Computed values

monoclinic Cu3Pd8 (C2/m), (100) surface plane, 8.3 Å slab by HSE06 -> theoretical energy band gap 0.00 eV
Ti2GaC MAX phase (P63/mmc), (10-10) surface, 7.9 Å film by HSEsol -> theoretical energy band gap 0.00 eV
IrCo (P-3m1), (10-11) surface, 6.6 Å film by HSE06 -> theoretical energy band gap 0.00 eV
Mn6MoTi5, film, in (001) orientation,, ~12 Å thick ({110} of the parent cubic lattice), outermost Ti replaced by Hf by SOGGA -> theoretical energy band gap 0.00 eV
langasite-type Sr3Al3Si2NbO14 by DD-PBE0 -> theoretical energy band gap 6.92 eV
Cu3Ca2, film, in (10-10) orientation,, thickness ~11 Å, Eu replacing the outermost Ca atoms by HISS -> theoretical energy band gap 0.00 eV
rhombohedral TlRbI2 (R-3m), (10-10) surface plane, 8.7 Å slab by optB88-vdW -> theoretical energy band gap 2.26 eV
monoclinic NbHf4C2N3 (Cm) by HSE12s -> theoretical energy band gap 0.00 eV
orthorhombic Co5MoTa2 (Pmmm) by GGA-PBEsol -> theoretical energy band gap 0.00 eV
hexagonal Hg2U (P6/mmm), (10-10) surface plane, 17.6 Å slab by r²SCAN -> theoretical energy band gap 0.00 eV
triclinic PdTi2S6 (P-1), two-dimensional (2D) nanosheet, number of layers: 3 by HSE12 -> theoretical energy band gap 1.40 eV
monoclinic Cr2TiS6 (C2/m) by rVV10 -> theoretical energy band gap 0.00 eV
monoclinic Al4InAs3Sb2 (Cm), (010) surface plane, 8.4 Å slab by HSE12 -> theoretical energy band gap 1.81 eV
orthorhombic SrBa2S3 (Immm) by r²SCAN -> theoretical energy band gap 2.65 eV
tetragonal VGeO4 (I4_1md), (110) surface plane, 4.4 Å slab by HSE06 -> theoretical energy band gap 2.45 eV
tetragonal Bi3InTe4 (I4/mmm), (100) surface plane, 12.8 Å slab by HSE06 -> theoretical energy band gap 0.00 eV
orthorhombic GaHg2CsTe4 (I222), (001) surface plane, 9.4 Å slab by HSEsol -> theoretical energy band gap 2.38 eV
orthorhombic SnMgSr (Pnma) by HSE06 -> theoretical energy band gap 0.00 eV
Sc2Ni6Si (C2/m), (001) surface, 10.7 Å film by r²SCAN -> theoretical energy band gap 0.00 eV
monoclinic ordered RhAs0.5Sb0.5 (P2_1/c), (001) surface plane, 11.5 Å slab by r²SCAN -> theoretical energy band gap 0.00 eV
trigonal WZr2Hf3Si6C12 (P31m) by LDA -> theoretical energy band gap 0.00 eV
rhombohedral HfZn2SiO6 (R3) by r²SCAN -> theoretical energy band gap 4.18 eV
Rh4Ni3Ge (I4/mmm), (100) surface, 3.8 Å film by PBEsol+DMFT -> theoretical energy band gap 0.00 eV
tetragonal RhScLaSi2 (I-4m2), (100) surface plane, 6.2 Å slab by HSE06 -> theoretical energy band gap 0.00 eV